DFT results

Compound & Symmetry & Case & Functional & Remark & Isotropic hyperfine coupling constant a$_{iso}$ for ¹¹⁵In [MHz] & b(¹¹⁵In) (A∥ = a + 2b) [MHz] \\
\hline
bixbyite In$_{2}$O$_{3}$ & Ia$\bar{3}$, No. 206 & pair made of tin on the indium site and an indium monovacancy, charge -1, spin 1/2, on the In site with 6 O at a mean 2.18 Å and the In site with 6 O at a mean 2.19 Å, about C1 symmetry, nucleus: In with 6 O at 2.12 to 2.23 Å, 4.7 Å from the atom with the most spin & PBEsol on HSE06 geometries & this charge is never the stable one; the isotropic part lacks core polarization & -25.8 & 1.12 \\
InGaZnO$_{4}$ & P2/m, No. 10 & native oxygen interstitial, Ga and Zn ordered in rows, charge +1, spin 1/2, about Cs symmetry, nucleus: In with 6 O at 2.09 to 2.27 Å, 2.99 Å from the atom with the most spin, mean of 2 alike & HSE06 & the state is in doubt; the isotropic part lacks core polarization & -64.7 & 6.31 \\